Calculated properties

Q: What does r²SCAN give for a sheet of WSSe (both in-plane lattice constants changed by +2%)?
A: The computed bandgap energy is 1.32 eV.

Q: What does PET-OMat-S+D3(BJ) (machine-learned potential) give for a sheet of SnGeBi4Se8 (+0.5% biaxial strain in its plane)?
A: The total energy per atom referenced to zero strain is 0.235 meV per atom and the mean normal membrane stress (tension positive) is 0.361 N/m.